Simulation summary

compound & symmetry & case & theory & remark & energy ΔE above the bulk crystalline phase (T = 0 K) [eV per atom] & energy relative to bulk, normalised to the nominal surface area (T = 0 K) [J m⁻²] \\
\hline
ruthenium metal & P63/mmc & freestanding 1.35 nm (11-20) film, 10 ML thick & PBEsol on rescaled r2SCAN geometries & not checked against measurements & 0.479 & 3.88 \\